MgFeF4 (Cmmm), at 300 K
functional: r2SCAN+U
frequency below which heat is carried (50%): 105 cm-1
frequency below which heat is carried (90%): 274 cm-1

MnP2S6 (No. 5), at 600 K
functional: r2SCAN+rVV10
median speed (heat carriers along the best direction): 2.9 km/s
median lifetime (heat carriers along the best direction): 8.9 ps

Ba2GeTe2F2 (P-4m2)
functional: r2SCAN+rVV10
remark: without LO-TO splitting
highest zone-center phonon frequency: 253 cm⁻¹

NaPr2OsO6 (No. 14), at 300 K
functional: r²SCAN
lattice thermal conductivity (a): 3.8 W/(m K)
lattice thermal conductivity (b): 3.9 W/(m K)
lattice thermal conductivity (c): 3.3 W/(m K)

Ba2SrO3 (Fddd)
functional: HSE06
electronic permittivity: 3.60
refractive index: 1.90
birefringence: 0.002
reflectance below the gap: 0.096
electronic polarisability: 13.2 Å³ per formula unit

Ca2RuSbO6 (No. 14), at 600 K
functional: r²SCAN
cubic forces at classical thermal displacements percent of harmonic: 24
four phonon percent of heat carrying phonons scattering: 15
tunnelling percent of conductivity: 22

K2PdP2 (Cmcm)
functional: r2SCAN and r2SCAN+rVV10
static dielectric constant: 11

Lu3BiO3 (No. 12)
functional: r2SCAN + spin-orbit coupling
remark: The undoped crystal's own electrons and holes change the coefficient by 10 μV/K or more up to 10¹⁸ per cm³ at 300 K, up to 10¹⁹ at 600 K and up to 10²⁰ at 900 K, and the second set's often at heavier doping and lower temperature too. Those values hang on the gap, and on giving electrons and holes the same relaxation time. r2SCAN usually makes a gap too narrow. HSE06 gives these bands a gap of 0.48 eV
undoped conductivity over relaxation time (best conducting, 300 K): 0.21 ×10¹⁸ per Ω m s
undoped conductivity over relaxation time (best conducting, 600 K): 6.2 ×10¹⁸ per Ω m s
undoped conductivity over relaxation time (best conducting, 900 K): 21 ×10¹⁸ per Ω m s
undoped conductivity over relaxation time (second, 300 K): 0.018 ×10¹⁸ per Ω m s
undoped conductivity over relaxation time (second, 600 K): 0.38 ×10¹⁸ per Ω m s
undoped conductivity over relaxation time (second, 900 K): 1.1 ×10¹⁸ per Ω m s